Calculated properties

We ran ωB97X-D3(BJ) on gaseous Si(vinyl)Cl3⁺ (doublet, cation of: trichloro(vinyl)silane) and found that its Hirshfeld charge on Si is 0.41 e, its vinyl ligand charge (Hirshfeld) is 0.53 e, its lowest net atomic charge on Cl from Hirshfeld population analysis is 0.01 e, its most positive chlorine Hirshfeld atomic charge is 0.04 e, its spin population (Hirshfeld) of the silicon atom is 0.04 and its Hirshfeld spin on the vinyl (C2H3) fragment is 0.82.
We ran r²SCAN+rVV10//rev-vdW-DF2 on cyclo[CH(O)CHCHCHCHCH]* → cyclo[CCHCHCH(O)CHCH]* + H* on Mo(110) (remark: the same calculation in rev-vdW-DF2 missed its lab check) and found that its intrinsic activation energy of the surface step, from the adsorbed reactant is 1.10 eV.
We ran r²SCAN+rVV10 on rescaled r²SCAN geometries on vacancy-trapped phosphorus in Rh (Fm-3m, #225) (remark: not checked against measurements; it has a very soft mode at the vacancy, so its vibrations are rough) and found that its log₁₀(N_vac/N_host) for a trapped P fraction of 0.5 at T = 100 °C is -46.2, its log₁₀(N_vac/N_host) for a trapped P fraction of 0.5 at T = 400 °C is -26.9 and its log₁₀(N_vac/N_host) for a trapped P fraction of 0.5 at T = 800 °C is -17.9.
When MeCHO adsorbed on amorphous HfO2 with 6.7 OH per nm² (coverage 0.84 per nm², intact) is calculated with r²SCAN+rVV10 (remark: one small patch, and a learned potential made the glass; a bond of the surface opens), the E_def(surface) is 3.02 eV, the adsorbate distortion energy is 1.84 eV, the adsorbate-surface interaction energy E_int at the adsorbed geometry is -6.09 eV and the dispersion component of the adsorption energy from the nonlocal correlation functional is -0.28 eV.
When the intermediate in the aqueous cleavage of the Si-Br bond of SiH3-Br by acid hydrolysis with H3O⁺ (3 further explicit waters, etchant at 1 mol/L, associative path; at this point: adduct) is calculated with B3LYP-D4/C-PCM, the distance between the central Si and the leaving Br is 2.550 Å, the Si–O bond distance (new bond) is 1.975 Å and the angle θ between the newly formed bond and the bond to the leaving group (LG) is 176 deg.
We ran r²SCAN+rVV10 on Se on Mo's site in free-standing monolayer 2H-MoSe2 (remark: such values missed their lab check) and found that its transition level ε(+/0) measured from the VBM is 0.07 eV, its transition level ε(+/0) measured down from the CBM is 1.50 eV, its CTL (+1/0) w.r.t. vacuum is -5.51 eV, its transition level ε(0/-) measured from the VBM is 1.09 eV, its transition level ε(0/-) measured down from the CBM is 0.48 eV and its CTL (0/-1) w.r.t. vacuum is -4.49 eV.
When Se-site Ge in free-standing 2H-WSe2 single layer is calculated with HSE06, the thermodynamically stable charge state with the Fermi level at mid-gap is -1 e, the maximum stable defect charge q_max is 0.00 e and the most negative stable charge state is -1 e.
We ran r²SCAN+rVV10 on the reaction GeH4(g) → GeH3* + H* (dissociative adsorption; GeH3 goes to the Si atom and H to the As atom) at the two atoms of one dimer (bare Si and bare As) on clean silicon (001) surface with a 2×1 reconstruction (surface supercell of 2.36 nm²) and found that its d(Ge–Si) at the TS (bond formed) is 3.10 Å, its d(H–As) at the TS (bond formed) is 1.70 Å, its transition-state interatomic distance of the Ge–H bond broken in the reaction is 1.94 Å and its lower bound on the size of the imaginary frequency along the reaction coordinate at the TS is 462 cm^-1.
We ran rev-vdW-DF2 on CH2NH* ⟶ CHNH* + H* at the Si-terminated (011) facet of IrSi (lattice constants b < a < c) and found that its transition-state C–H bond length for the bond being broken is 1.58 Å, its rigid-slab imaginary frequency at the first-order saddle point, given as a positive number is 611 cm^-1, its net charge on the adsorbate at the saddle point (Bader partitioning) is -0.69 e and its ΔZPE‡ (forward) is -0.16 eV.
When an O atom (bonded to 3 In and 1 Zn; 2.97 Å from the defect) at an O vacancy (charge +2; the missing O was bonded to 3 In; nearest metals In at 2.2 Å, In at 2.4 Å, In at 2.6 Å, In at 3.2 Å and Zn at 3.3 Å) in amorphous In-Zn oxide (In:Zn = 2:1) is calculated with r²SCAN (remark: such values missed their lab check; a learned potential made the glass), the ¹⁷O quadrupole coupling constant (C_Q) is -2.31 MHz and the ηQ is 0.69.
When an amorphous oxide with a metal composition of In:Ga:Zn = 1:3:2 (undefected) is calculated with r²SCAN with semicore states (remark: such values missed their lab check; a learned potential made the glass), the mean size of the quadrupole coupling C_Q of ⁶⁷Zn (highest of 6 quenched samples) is 24.4 MHz, the scatter (1σ) of the mean size of the quadrupole coupling C_Q of ⁶⁷Zn (over 6 quenched samples) is 1.3 MHz, the mean size of the quadrupole coupling C_Q of ⁷¹Ga (mean over 6 quenched samples) is 17.5 MHz, the mean size of the quadrupole coupling C_Q of ⁷¹Ga (lowest of 6 quenched samples) is 15.6 MHz, the mean size of the quadrupole coupling C_Q of ⁷¹Ga (highest of 6 quenched samples) is 19.6 MHz and the scatter (1σ) of the mean size of the quadrupole coupling C_Q of ⁷¹Ga (over 6 quenched samples) is 1.4 MHz.
We ran HSE06 on an interstitial titanium atom in calcium fluoride CaF2 (Fm-3m, #225) (atoms exchanged with reservoirs of the pure elements) (remark: a lower state may be missing; the guest may have taken a host atom's site; a hybrid suits this metal reservoir poorly; not checked against measurements) and found that its ΔEf(q = +4) with the Fermi energy at the VBM is -16.76 eV and its ΔEf(q = +3) with the Fermi energy at the VBM is -13.89 eV.